DFT results

* Mn5PdS8 (space group #216): r²SCAN shear modulus 21 GPa, Young's modulus 58 GPa